First-principles data

When dmbd adsorbed on Ru/Si-terminated CsCl-type RuSi(110) (dmbd: 2,3-dimethylbutadiene) is calculated with detailed balance with unit sticking on rev-vdW-DF2 (remark: this method missed its lab check on binding energies), the lg(k_des/s⁻¹) at T = 200 °C is 3.4, the lg(k_des/s⁻¹) at T = 300 °C is 6.0 and the lg(k_des/s⁻¹) at T = 400 °C is 7.9.
When CH3CH(CH3)NCHCHNH on the mixed nickel/silicon-terminated NiSi (111) surface is calculated with detailed balance with unit sticking on RPBE//rev-vdW-DF2 (remark: the same calculation in rev-vdW-DF2 missed its lab check on binding energies; the surface itself rearranges), the lg(k_des/s⁻¹) at T = 200 °C is 0.8, the lg(k_des/s⁻¹) at T = 300 °C is 4.3 and the lg(k_des/s⁻¹) at T = 400 °C is 6.6.
When Ru(CH2CHCHCH2)(PhEt) adsorbed on Ru(0001) (PhEt: ethylbenzene) is calculated with detailed balance with unit sticking on optB88-vdW//rev-vdW-DF2 (remark: the same calculation in rev-vdW-DF2 missed its lab check on binding energies), the lg(k_des/s⁻¹) at T = 200 °C is -16.7, the lg(k_des/s⁻¹) at T = 300 °C is -10.6 and the lg(k_des/s⁻¹) at T = 400 °C is -6.3.
We ran detailed balance with unit sticking on RPBE//rev-vdW-DF2 on HCHO/γ-TiAl(110) (Al-terminated) (remark: the same calculation in rev-vdW-DF2 missed its lab check on binding energies) and found that its lg(k_des/s⁻¹) at T = 200 °C is 5.2, its lg(k_des/s⁻¹) at T = 300 °C is 7.3 and its lg(k_des/s⁻¹) at T = 400 °C is 8.8.
We ran detailed balance with unit sticking on rev-vdW-DF2 on SiHCl3/Ni(111) (remark: this method missed its lab check on binding energies; some starts fell apart, so it may be short-lived) and found that its lg(k_des/s⁻¹) at T = 200 °C is 11.9, its lg(k_des/s⁻¹) at T = 300 °C is 12.5 and its lg(k_des/s⁻¹) at T = 400 °C is 12.9.
When the aluminum amidinate Al(iPr-amd)(CH3)2 on the CoAl (110) surface terminated by aluminum and cobalt (iPr-amd: N,N'-diisopropylacetamidinate) is calculated with detailed balance with unit sticking on r2SCAN+rVV10//rev-vdW-DF2 (remark: the same calculation in rev-vdW-DF2 missed its lab check on binding energies; the slab's lower magnetic state isn't used), the lg(k_des/s⁻¹) at T = 200 °C is 4.9, the lg(k_des/s⁻¹) at T = 300 °C is 7.8 and the lg(k_des/s⁻¹) at T = 400 °C is 9.8.
When C2H6 on the mixed aluminum/nickel-terminated NiAl (110) surface is calculated with detailed balance with unit sticking on r2SCAN+rVV10//rev-vdW-DF2 (remark: the same calculation in rev-vdW-DF2 missed its lab check on binding energies), the lg(k_des/s⁻¹) at T = 200 °C is 12.0, the lg(k_des/s⁻¹) at T = 300 °C is 12.2 and the lg(k_des/s⁻¹) at T = 400 °C is 12.3.
We ran detailed balance with unit sticking on rev-vdW-DF2 on CH3CCH adsorbed on Al-terminated RuAl(100) (remark: this method missed its lab check on binding energies; the program warned about an electronic state) and found that its lg(k_des/s⁻¹) at T = 200 °C is -0.1, its lg(k_des/s⁻¹) at T = 300 °C is 2.8 and its lg(k_des/s⁻¹) at T = 400 °C is 4.9.
When adsorbed SiH3OH on Si-terminated Mo3Si(110) is calculated with detailed balance with unit sticking on rev-vdW-DF2 (remark: this method missed its lab check on binding energies), the lg(k_des/s⁻¹) at T = 200 °C is 1.3, the lg(k_des/s⁻¹) at T = 300 °C is 4.1 and the lg(k_des/s⁻¹) at T = 400 °C is 6.1.
We ran detailed balance with unit sticking on RPBE//rev-vdW-DF2 on MoO2Br on Si-terminated tetragonal MoSi2(112) (remark: the same calculation in rev-vdW-DF2 missed its lab check on binding energies; the surface itself rearranges) and found that its lg(k_des/s⁻¹) at T = 200 °C is -18.6, its lg(k_des/s⁻¹) at T = 300 °C is -12.1 and its lg(k_des/s⁻¹) at T = 400 °C is -7.6.
We ran detailed balance with unit sticking on optB88-vdW//rev-vdW-DF2 on RhCp(CO)2 adsorbed on Al/Rh-terminated RhAl(110) (remark: the same calculation in rev-vdW-DF2 missed its lab check on binding energies) and found that its lg(k_des/s⁻¹) at T = 200 °C is -8.5, its lg(k_des/s⁻¹) at T = 300 °C is -3.8 and its lg(k_des/s⁻¹) at T = 400 °C is -0.5.
When atomic I adsorbed on Si/Ti-terminated C54-TiSi2(131) (axes a < b < c) is calculated with detailed balance with unit sticking on rev-vdW-DF2 (remark: this method missed its lab check on binding energies), the lg(k_des/s⁻¹) at T = 200 °C is -19.7, the lg(k_des/s⁻¹) at T = 300 °C is -13.8 and the lg(k_des/s⁻¹) at T = 400 °C is -9.7.
We ran detailed balance with unit sticking on r2SCAN+rVV10//rev-vdW-DF2 on BH2OC(CF3)(CHC(CF3)(O)) adsorbed on the Rh (111) facet (remark: the same calculation in rev-vdW-DF2 missed its lab check on binding energies; a bond is so stretched that an adsorbate may be little more than its pieces; some starts fell apart, so it may be short-lived; the slab's lower magnetic state isn't used) and found that its lg(k_des/s⁻¹) at T = 200 °C is -16.0, its lg(k_des/s⁻¹) at T = 300 °C is -9.9 and its lg(k_des/s⁻¹) at T = 400 °C is -5.8.
When SiCl2 adsorbed on Si-terminated ZrSi2(021) (axes c < a < b) is calculated with detailed balance with unit sticking on rev-vdW-DF2 (remark: this method missed its lab check on binding energies), the lg(k_des/s⁻¹) at T = 200 °C is -7.0, the lg(k_des/s⁻¹) at T = 300 °C is -2.9 and the lg(k_des/s⁻¹) at T = 400 °C is 0.0.
When MoOCl on β-Mo2N(001) with both Mo and N atoms in the terminating layer is calculated with detailed balance with unit sticking on RPBE//rev-vdW-DF2 (remark: the same calculation in rev-vdW-DF2 missed its lab check on binding energies), the lg(k_des/s⁻¹) at T = 200 °C is -27.4, the lg(k_des/s⁻¹) at T = 300 °C is -19.3 and the lg(k_des/s⁻¹) at T = 400 °C is -13.7.
When WO2F2 on Si-terminated tetragonal WSi2(112) is calculated with detailed balance with unit sticking on optB88-vdW//rev-vdW-DF2 (remark: the same calculation in rev-vdW-DF2 missed its lab check on binding energies), the lg(k_des/s⁻¹) at T = 200 °C is -13.6, the lg(k_des/s⁻¹) at T = 300 °C is -8.1 and the lg(k_des/s⁻¹) at T = 400 °C is -4.3.